DFT results

A Cl atom (bonded to Si; 3.8 Å above the adsorbate-free surface's top heavy atom) of intact adsorbed SiCl4 on ZrO2(-111) (monoclinic, clean surface) (adsorbate coverage of 0.75 per nm²) was studied in r2SCAN ΔSCF on r2SCAN+rVV10 geometries (remark: not checked against measurements; at best metastable, as a reacted form is lower), where its core-level Cl 2p3/2 binding-energy shift (relative to Cl bonded to Si in gaseous SiCl4) equals -3.09 eV, its initial-state part of the Cl 2p3/2 shift (relative to Cl bonded to Si in gaseous SiCl4) equals -1.83 eV and its final-state (screening) part of the Cl 2p3/2 shift (relative to Cl bonded to Si in gaseous SiCl4) equals -1.26 eV.

Cd diffusion by exchange with a vacancy in HfC (Fm-3m) (substitutional on the Hf site, paired with V_Hf) was studied in r2SCAN (remark: this method missed its lab check; a lower resting form isn't counted; a lower path may be missing), where its activation energy of diffusion at a fixed vacancy concentration equals 2.00 eV.

Within PW6B95-D3(BJ)//ωB97X-D3(BJ), the abstraction reaction Al(CH3)2Cl + F → Al(CH2)(CH3)Cl + HF in the gas phase is found to have a reaction enthalpy at 298 K of -146.2 kJ/mol.

a layer of atomic O on the Sc-terminated ScSi(010) surface (axes c < a < b, 5.2 O atoms/nm²) was studied in rev-vdW-DF2 (remark: this method missed its lab check on pure metals), where its mean adsorption energy per O atom (O taken from gaseous H2O minus H2, negative if exothermic) equals -1.69 eV.

Within optB88-vdW//rev-vdW-DF2, the reaction NiCl2* + SiI3* → NiCl* + SiClI3* on Ni/Si-terminated NiSi(010) (axes b < a < c) (remark: the same calculation in rev-vdW-DF2 missed its lab check; an adsorbate has partly split; a reactant or product has no intact minimum; further bonds break past the saddle) is found to have an activation barrier from the separately adsorbed reactants of 0.23 eV.

Within vdW-DF2, DEZ on clean ZrN(100) (non-dissociative adsorption, θ = 0.73 nm⁻²) (remark: the same calculation in r2SCAN+rVV10 missed its lab check) is found to have an adsorption energy (negative if bound) of -0.85 eV.

A surface O atom (bonded to 3 Mo, and to Mo of the adsorbate; 0.1 Å above the adsorbate-free surface's top heavy atom) beside the adsorbed product of the step MoO2Cl2 → MoO2Cl* + Cl* on O-covered Mo(110) (0.50 ML, threefold sites, 2×1) (adsorbate coverage of 0.89 per nm²) was studied in r2SCAN on r2SCAN+rVV10 geometries (remark: the product may have lower forms), where its Bader charge of O (ground state) equals -1.12 e and its Bader charge of O (with the core hole, counting its charge) equals -0.77 e.

Within HISS, a Ga dangling bond (backed by two As and one O) with Mg in place of the Ga near the interface of Al2O3 on cation-terminated In0.5Ga0.5As(001) (0.3 Å into the In0.5Ga0.5As from interface 2, the lower cation-terminated (001) face of In0.5Ga0.5As against Al2O3) (remark: one site in one model; the defect moves or rebonds away from this site; a hybrid's energy for a metal is a doubtful reference; not checked against measurements) is found to have a passivation reaction energy (negative if exothermic) exchanging atoms with hcp Mg and α-Ga (Fermi level at mid-gap of In0.5Ga0.5As) of -1.50 eV.

A gain peak (mostly the antisymmetric N-H stretch of hydrogen-bonded NH2 bonded to Si) in the infrared difference spectrum (after less before, reacting groups only, field normal to the surface, 20 cm-1 line width) of the step Ru(dmbd)(CO)3 → Ru(dmbd)(CO)2* + CO (dmbd = 2,3-dimethylbutadiene) on β-Si3N4(0001) covered with NH2 (6.0 nm⁻²) and NH (6.0 nm⁻²) (1.5 nm² surface cell) was studied in r2SCAN+rVV10 (remark: not checked against measurements; the product may have lower forms), where its infrared intensity gained (per cell, as that of one line of the same height) equals 53 km/mol.

Within HSE06 ΔSCF on r2SCAN+rVV10 geometries, a Si atom (in H5Si2; bonded to 2 H and Si, and to O of the surface) of reacted Si2H6 (split into H5Si2 (on O) and H (on Ga)) on clean β-Ga2O3(010) slab (adsorbate coverage of 0.73 per nm²) (remark: its lab check passed, but had no case like this; the surface is metastable, as it has a lower form; other products may be lower) is found to have a core-level Si 2p3/2 binding energy (from the vacuum level of the adsorbate-free surface, calibrated to one measured line) of 107.21 eV.

The band of the antisymmetric deformation of CH3 bonded to Si (6 modes per cell) at the reacting site before the step O-SiMe3* + ZnEt2 → O-ZnEt* + SiMe3Et (earlier: SiMe3(NMe2) binds at O-H and loses NMe2 as HNMe2) on hydroxylated α-cristobalite SiO2(101) (single silanols, 4.9 OH/nm²) (1.6 nm² surface cell) was studied in rev-vdW-DF2 (remark: such values missed their lab check in r2SCAN+rVV10), where its harmonic wavenumber (intensity-weighted mean) equals 1414 cm-1.

Within optB86b-vdW on r2SCAN geometries, Mg substituting for Sc in ScAl (Pm-3m) (remark: not checked against measurements) is found to have a solution energy (against bulk Mg and bulk Sc) of 0.87 eV.

the reaction Pt(CH3)(Cp)* → Pt(Cp)* + CH3* on Pt(111) was studied in RPBE//rev-vdW-DF2 (remark: an adsorbate's ring lies on the surface, and has nearly left its metal), where its activation barrier from the adsorbed reactant equals 0.78 eV.

Within rev-vdW-DF2, RuO2(ads) on RuAl(110) with Al/Ru termination (remark: this method missed its lab check) is found to have an adsorption energy (negative if bound) of -5.28 eV and a formation energy (against Ru(s), H2O(g) and H2(g)) of 0.75 eV.

Sn on Ga's site next to a vacancy of In in InGaZnO4 (P2/m) (with its cations ordered, on the In site with 6 O neighbours at a mean 2.19 Å, net spin 2 μB at charge +2 and 1 μB at charge +1) was studied in r2SCAN + one-dimensional multiphonon theory with HSE06 coupling (remark: the same atoms are lower as another defect; one charge would lose its carrier to a band; from an extrapolated curve; other routes probably dominate; such values missed their lab check badly, and real capture can be far faster), where its direct multiphonon capture cross-section at 300 K (electron capture at charge +2) equals 4.4e-20 cm².

AlN(0001) (0.75 ML NH2 and 0.25 ML NH3 filling the Al top sites) + 8.0 HCl adsorbed per nm² (1.00 nm² supercell) was studied in r2SCAN+rVV10 (remark: from a provisional projection; the polar slab has an unscreened field), where its mean ICOHP of the intact back bonds to N before the modification (surface Al bonded to 1 Cl of the added atoms) equals -5.56 eV and its mean ICOHP of the intact back bonds to N after the modification (surface Al bonded to 1 Cl of the added atoms) equals -5.63 eV.

the P_S defect in freestanding single-layer 2H-WS2 at −2% biaxial strain was studied in rev-vdW-DF2, where its most stable charge with Fermi level in mid gap equals -1 e.

subsurface interstitial O under the ferromagnetic Co(0001) surface (the most weakly bound atom of an adsorbed layer of 4.2 O atoms/nm² (2 per cell), with the others left on the surface, most stable site 2.15 to 4.3 Å deep) was studied in rev-vdW-DF2, where its largest displacement of a host atom (in the cell, from all its O atoms together) equals 0.22 Å and its strain energy of the host lattice (in the cell, from all its O atoms together) equals 1.03 eV.

the reaction Pt(CH3)2(Cp)* → Pt(CH3)2* + (Cp)* on Si-terminated PtSi(011) (axes b < a < c) was studied in optB88-vdW//rev-vdW-DF2 (remark: the same calculation in rev-vdW-DF2 missed its lab check; the barrier may be too low, as DFT didn't follow the whole path), where its activation barrier from the adsorbed reactant equals 0.28 eV.

Within PBEsol, zinc blende AlN co-doped with 16.7% Sr and 16.7% Ge on the cation sites (stress-free, Al32Sr8Ge8N48 SQS supercell, one configuration) (remark: not checked against measurements) is found to have a lattice constant a of 4.569 Å.

N substituting for As neighboring a Ga antisite on the As site in cubic GaAs (defect charge -2, Cs point symmetry) was studied in PBEsol at r2SCAN's lattice, where its mean distance from N to 3 Ga neighbours (for the defect's N, 64-site cell, one k-point) equals 2.056 Å.

A surface Ta atom (bonded to 10 Ta, and to N of the adsorbate; 0.1 Å above the adsorbate-free surface's top heavy atom; one of 2 alike) beside the adsorbed product of the step N2H4 → NHNH2* + H* (N2H4 dissociates at a bond to H) on clean Ta(110) surface (adsorbate coverage of 0.81 per nm²) was studied in RPBE ΔSCF on r2SCAN+rVV10 geometries (remark: the product may have lower forms), where its core-level Ta 4f7/2 binding energy (from the Fermi level, calibrated to one measured line) equals 21.99 eV and its core-level Ta 4f7/2 binding-energy shift (relative to the substrate's own line) equals 0.42 eV.

Within r2SCAN, an In atom (bonded to 5 O; 3.55 Å from the defect) at an O vacancy with one H 3.9 Å away (charge -1; as H on metal; the missing O was bonded to 1 In, 2 Ga and 1 Zn; the metals nearest to the vacant site are Ga at 1.8 Å, In at 2.0 Å, In at 2.2 Å, Zn at 2.5 Å and In at 3.2 Å) in amorphous In-Ga-Zn-O (In:Ga:Zn = 1:2:1) (remark: not checked against measurements; a learned potential made the glass; the structure isn't a minimum in HSE06; metals trap two of the electrons, and in HSE06 such forms are almost never as stable as charge +1; without the cell's charged background, about 0.2 eV higher per unit of positive charge; with the core hole its sign may differ) is found to have an initial-state In 1s binding-energy shift (relative to its element's mean in the defect-free film) of -0.03 eV and an initial-state In 1s binding-energy shift (relative to the same atom without the defect) of 0.03 eV.

a single Rh interstitial in amorphous SiOₓ, x = 1.5 (q = 0, mean over supercells) was studied in HSE06 on r2SCAN geometries (remark: not checked against measurements; the glass is a bond-switching model), where its barrier to migrate 10 Å from its lowest site equals 2.05 eV.

Within ωB97M-V/SMD//B3LYP-D4, the second intermediate in the aqueous cleavage of the Ge-Ge bond of GeH(OH)2-GeH3 (a cluster model of germanium) by HF with H3O⁺ (3 further explicit waters, etchant at 1 mol/L, its parts already together, associative path; at this point: with the bond broken and a new group on the center) is found to have an intrinsic atomic orbital charge on the central Ge of 1.58 e, an intrinsic atomic orbital charge on the leaving Ge of -0.33 e and a Ge-F Wiberg bond order (new bond) of 0.61.

a shorted capacitor of wurtzite Al0.67Sc0.33N (0001) between Mo(110) electrodes (8 cation planes thick, ordered alloy with zigzag chains of the rarer cation, bcc Mo strained to fit the film, abrupt single-domain model, with 1 N removed and 1 O added for each outermost cation at its top interface, polarized toward the top interface, at the interface that the polarization points away from) was studied in r2SCAN+rVV10 (remark: not checked against measurements), where its areal density of contacts from the film's Sc to the electrode's Mo equals 15.7 per nm², its shortest length of contacts from the film's Sc to the electrode's Mo equals 2.74 Å and its mean length of contacts from the film's Sc to the electrode's Mo equals 3.28 Å.

Within r2SCAN, an O atom (bonded to 3 In and 1 Zn; 3.77 Å from the defect) at an O vacancy (charge 0; the missing O was bonded to 3 In; nearest metals In at 1.7 Å, In at 1.9 Å, In at 2.0 Å, In at 3.6 Å and Zn at 3.7 Å) in amorphous In-Ga-Zn-O (In:Ga:Zn = 3:1:1) (remark: such values missed their lab check; a learned potential made the glass) is found to have a quadrupole coupling C_Q of ¹⁷O of -1.98 MHz and a field-gradient asymmetry η of 0.60.

the elementary step *Hf(NH2)F4 → *Hf(HF)(NH)F3 on the Hf/N-terminated (100) surface of HfN was studied in rev-vdW-DF2 (remark: this method puts whole depositions too far uphill), where its reaction energy (each species adsorbed separately) equals 2.24 eV.

Within r2SCAN, a free-standing 2.94 nm thick (110) film of MoSi2 (I4/mmm) (13 atomic layers, with 5.6 H atoms/nm² adsorbed in an ordered layer on the top face, 300 K, current along [1-1-1], by projection on atomic spheres) is found to have a share of the ballistic conductance (layer 6 from the top, Mo/Si) of 4.1 %, a share of the ballistic conductance (layer 7 from the top, Mo/Si) of 3.7 %, a share of the ballistic conductance (layer 8 from the top, Mo/Si) of 3.6 %, a share of the ballistic conductance (layer 9 from the top, Mo/Si) of 4.0 %, a share of the ballistic conductance (layer 10 from the top, Mo/Si) of 4.6 % and a share of the ballistic conductance (layer 11 from the top, Mo/Si) of 5.2 %.

Within RPBE//rev-vdW-DF2, the SiFI adsorbate on the Si termination of HfSi(210) (axis convention b < c < a) (remark: the same calculation in rev-vdW-DF2 missed its lab check) is found to have a formation energy (against HF(g), SiH4(g), HI(g) and H2(g)) of -2.17 eV.

the reaction N2H4* → 2 NH2* on Rh(211) precovered with 1.7 hfac per nm² (1.78 nm² cell, hfac: hexafluoroacetylacetonate) was studied in harmonic transition-state theory on rev-vdW-DF2 (remark: this method missed its lab check on clean surfaces' barriers; the layer has a lower arrangement that the search missed; the search may have missed a lower arrangement of the layer), where its log10 of the backward rate constant in s⁻¹ (300 °C, per site at unit coverages) equals -6.2.

Within HSE06, near-interface O vacancy in GeO2/Ge(110) (within a-GeO2, 4.4 Å beyond interface 1, first shell of 2 Ge) (remark: one site in one model; one charge is only metastable; this method missed its lab check; includes rebonding) is found to have a mass-weighted displacement ΔQ between the charge states (+1/0) of 14.9 amu^½ Å.